Calculated properties

monoclinic Na8CdSb3 [#8], small pair separation | PBEsol | shortest distance between the two Cd atoms: 3.519 Å
trigonal CdPd5Au3In3Sn3 [#143], middle dopant–dopant configuration | r²SCAN | shortest distance between the two Cd atoms: 4.483 Å